Simulation summary

* Zn<sub>2</sub>GeO<sub>4</sub> (I-42d): r2SCAN, from the elastic constants polycrystalline longitudinal sound velocity 5.78 km s⁻¹, shear-wave speed in the polycrystal 2.75 km s⁻¹, Debye temperature (T<sub>D</sub>) derived from the elastic tensor 397 K
* AcPt<sub>2</sub>Pb (Pmma): r2SCAN+rVV10, from the elastic constants polycrystalline longitudinal sound velocity 3.01 km s⁻¹, shear-wave speed in the polycrystal 1.49 km s⁻¹, Debye temperature (T<sub>D</sub>) derived from the elastic tensor 169 K
* ZnBe<sub>2</sub>O<sub>3</sub> (Cmc2<sub>1</sub>): r2SCAN, from the elastic constants polycrystalline longitudinal sound velocity 8.80 km s⁻¹, shear-wave speed in the polycrystal 4.98 km s⁻¹, Debye temperature (T<sub>D</sub>) derived from the elastic tensor 818 K